Simulation summary

Cu3Sr2O5 (No. 71)
functional: PET-OMat-S (machine-learned potential)
volume per atom: 12.8 Å³ per atom

PbAg2BaSSe3 (No. 8)
functional: r2SCAN
mean Pb-site bond distance (CN = 4): 2.831 angstrom

Sn2CaSrO6 (No. 123)
functional: r2SCAN
volume per atom: 13.2 Å³ per atom

Mg2Sn3Se2Te3 (No. 71), -1.5% biaxial strain in the (001) plane
functional: HSE06
longest Te–neighbour distance in the first coordination sphere: 3.178 angstrom
ε⊥ (normal to the (001) plane): 0.966 %